Simulation summary

| crystal | space group | system | theory | remark | formation enthalpy [eV] |
|---|---|---|---|---|---|
| orthorhombic Ru₃CoRh₂Al₆ | Cmmm | neutral vacancy on the Ru sublattice (site 2 of 2), vs. pure elements, 36 atoms/cell | SG4 | doubtful: it includes the strain energy of another functional's geometry | 2.0 |
| H₃OBr | - | neutral vacancy on the Br sublattice in a sheet, vs. pure elements, 35 atoms/cell | HSE06 hybrid DFT | - | 4.1 |
| orthorhombic BaHgSnS₄ | Ama2 | neutral antisite Sn on the Hg sublattice, vs. pure elements, 28 atoms/cell | WC | doubtful: it includes the strain energy of another functional's geometry | 0.0 |
| Sr2FePbO6 | P21/c | neutral Fe-on-Pb antisite, 40-atom cell, from the pure elements | DFT-LDA | not the ground state; doubtful: it includes the strain energy of another functional's geometry | -1.3 |
| rhombohedral Sc₂MoAl₃ | R3̄m | neutral antisite Mo on the Sc sublattice, vs. pure elements, 24 atoms/cell | DFT (PBEsol) | - | 1.6 |
| triclinic Zr₈ZnN₄ | P1̄ | neutral vacancy on the Zr sublattice (site 2 of 2), vs. pure elements, 26 atoms/cell | SevenNet-0 (machine-learned potential) | - | 2.8 |
| monoclinic Ge₂Sb₄STe₇ | Cm | neutral vacancy on the Sb sublattice (site 1 of 4), vs. pure elements, 42 atoms/cell | HSE06 hybrid DFT | doubtful: it includes the strain energy of another functional's geometry | 1.6 |
| trigonal Cs₂CoS₂F | P3̄m1 | neutral antisite Co on the S sublattice, vs. pure elements, 24 atoms/cell | vdW-DF2 | doubtful: it includes the strain energy of another functional's geometry | 3.0 |
| orthorhombic Nb₁₂PtSn₃ | Pmmm | neutral vacancy on the Sn sublattice (site 1 of 2), vs. pure elements, 32 atoms/cell | r2SCAN meta-GGA | - | 4.7 |
| orthorhombic AlB₂P₂As | Cmc2₁ | neutral vacancy on the P sublattice (next to 2 B), vs. pure elements, 72 atoms/cell | DFT-LDA | doubtful: it includes the strain energy of another functional's geometry | 3.1 |
| orthorhombic SnGe₂SiO₈ | Cmmm | neutral vacancy on the O sublattice (next to 2 Ge and 1 Sn), vs. pure elements, 24 atoms/cell | r2SCAN meta-GGA | - | 4.4 |
| monoclinic Zr₄AlGe₇ | C2 | neutral vacancy on the Ge sublattice (site 3 of 5), vs. pure elements, 48 atoms/cell | HSE06 hybrid DFT | doubtful: it includes the strain energy of another functional's geometry | 1.6 |
| LaAg9Zn3 | P-1 | neutral Zn-on-Ag antisite (14-fold site), 26-atom cell, from the pure elements | vdW-DF-cx | doubtful: it includes the strain energy of another functional's geometry | 0.1 |
| rhombohedral BaMgS₂O₈ | R3̄ | neutral vacancy on the Ba sublattice, vs. pure elements, 48 atoms/cell | SevenNet-l3i5 (machine-learned potential) | - | 9.8 |
| RhCu2Zn5 | C2/m | neutral Zn-on-Rh antisite, 32-atom cell, from the pure elements | PET-OMAD-S (machine-learned potential) | - | 1.4 |
| orthorhombic Ga₃AlP₂Sb₂ | Amm2 | neutral vacancy on the Al sublattice, vs. pure elements, 32 atoms/cell | DFT (PBEsol) | - | 2.3 |
| orthorhombic V₅Ru₆Si | Cmmm | neutral vacancy on the vanadium sublattice (next to 8 Ru), vs. pure elements, 36 atoms/cell | optB86b-vdW | doubtful: it includes the strain energy of another functional's geometry | 1.5 |
| Ge7S2Se2Te3 | Cm | neutral Se vacancy (site 1 of 2), 56-atom cell, from the pure elements | r2SCAN meta-GGA | - | 2.3 |
| trigonal ZrPt₃Se₅Te₃ | P3m1 | neutral vacancy on the Se sublattice (site 3 of 5), vs. pure elements, 36 atoms/cell | DFT-LDA | doubtful: it includes the strain energy of another functional's geometry | 2.1 |
| tetragonal YZr₂Zn | P4mm | neutral vacancy on the Y sublattice, vs. pure elements, 32 atoms/cell | DFT (PBEsol) | - | 1.6 |
| triclinic In₅Al₂Sb₇ | P1 | neutral vacancy on the In sublattice (site 3 of 3), vs. pure elements, 42 atoms/cell | AM05 | doubtful: it includes the strain energy of another functional's geometry | 2.5 |
| monoclinic AuAsTe₄ | C2/m | neutral Te self-interstitial, vs. pure elements, 36 atoms/cell | vdW-DF3-opt2 | doubtful: it includes the strain energy of another functional's geometry | 2.1 |
| MgCdS2 | Pmc21 | neutral Cd interstitial, 32-atom cell, from the pure elements | SOGGA | doubtful: it includes the strain energy of another functional's geometry | 2.2 |
| SnTiNb₂S₈ | - | neutral vacancy on the S sublattice (site 7 of 8) in a sheet, vs. pure elements, 36 atoms/cell | DFT (PBEsol) | - | 1.8 |
| Ca3Pd7Ag2 | C2/m | neutral Pd vacancy (7-fold site), 36-atom cell, from the pure elements | r2SCAN meta-GGA | - | 1.5 |
| SrHfV2O8 | P-1 | neutral O vacancy (site 2 of 3), 36-atom cell, from the pure elements | MS0 | doubtful: it includes the strain energy of another functional's geometry | 4.7 |
| monoclinic TaAu₄ | C2/m | neutral H in an interstitial position, 30-atom simulation cell, Au-rich chemical potentials | r2SCAN meta-GGA | - | 0.9 |
| orthorhombic Mg₂RhIn₃ | Pmma | neutral antisite Mg on the In sublattice (8-fold site), vs. pure elements, 24 atoms/cell | rev-vdW-DF2 | doubtful: it includes the strain energy of another functional's geometry | 0.1 |
| monoclinic Sr₂Bi₂O₅ | P2₁/c | neutral antisite Bi on the Sr sublattice, vs. pure elements, 36 atoms/cell | HSE06 hybrid DFT | doubtful: it includes the strain energy of another functional's geometry | 6.1 |
| trigonal CsKSeF₆ | P312 | neutral K self-interstitial, vs. pure elements, 27 atoms/cell | r2SCAN meta-GGA | doubtful | -0.5 |
| tetragonal FeCu₄S₄ | I4̄2m | neutral vacancy on the Fe sublattice, vs. pure elements, 36 atoms/cell | HSE06 hybrid DFT | doubtful: it includes the strain energy of another functional's geometry | 2.6 |
| Y8SiAs4S3 | R-3m | neutral As vacancy (site 1 of 2), 32-atom cell, from the pure elements | r2SCAN meta-GGA | - | 4.1 |